Computed values

compound; system; method; remark; result
hydroxylated wurtzite ZnO(0001) (5.6 bridging OH/nm²); "Si atom (bonded to 3 H and N, and to O of the surface; one of 2 alike) of intact adsorbed trisilylamine, θ = 0.92 nm⁻²"; r²SCAN+rVV10; "the slab has an unscreened polarization field; at best metastable, as a reacted form is lower; a bond of the surface opens"; "minimum bond distance r_min(Si–H) 1.50 Å; length of the longest silicon–hydrogen bond 1.62 Å; interatomic distance between bonded Si and N atoms 1.80 Å; r(Si_ads–O_surf) 1.75 Å; height along the surface normal, measured from the adsorbate-free slab's topmost heavy atom 1.3 Å"
amorphous HfO2 with 6.7 OH per nm²; Si atom (bonded to 3 H and N) of intact adsorbed SiH3(NEt2), coverage 0.84 per nm²; r²SCAN+rVV10; one small patch, and a learned potential made the glass; "minimum bond distance r_min(Si–H) 1.47 Å; length of the longest silicon–hydrogen bond 1.49 Å; interatomic distance between bonded Si and N atoms 1.78 Å; height along the surface normal, measured from the adsorbate-free slab's topmost heavy atom -0.9 Å"